cubic Na$_{2}$S, Na self-interstitial (Na$_\text{i}$), at the allowed chemical potentials that minimize its formation energy / r²SCAN with HSE06 band edges / formation energy at the VBM for charge state +1 -2.31 eV / formation energy at the VBM for charge state 0 1.11 eV
tetradymite-type Bi$_{2}$SeTe$_{2}$, Bi vacancy (V$_\text{Bi}$), at the allowed chemical potentials that minimize its formation energy / r²SCAN+rVV10 with HSE06 band edges / formation energy at the VBM for charge state +3 0.96 eV / formation energy at the VBM for charge state +2 1.03 eV / formation energy at the VBM for charge state +1 0.89 eV / formation energy at the VBM for charge state -1 2.06 eV / formation energy at the VBM for charge state -3 2.23 eV